the second transition state in the aqueous cleavage of the Si-Sb bond of Si(OH)3-SbH2 (a cluster model of antimony-doped silicon) by HF2⁻ (3 further explicit waters, etchant at 1 mol/L, associative path; at this point: Si-Sb breaks) was studied in B3LYP-D4/C-PCM, where its Si-Sb distance (bond to the leaving group) equals 3.137 Å and its magnitude of the imaginary frequency equals 82 cm-1.
Within B3LYP-D4/C-PCM, the intermediate in the aqueous cleavage of the Si-Sb bond of SiH2(OH)-SbH2 (a cluster model of antimony-doped silicon) by OH⁻ with N(CH3)4⁺ (3 further explicit waters, etchant at 1 mol/L, its parts already together, direct path with no adduct; at this point: with the bond broken and a new group on the center) is found to have a Si-Sb distance (bond to the leaving group) of 4.472 Å.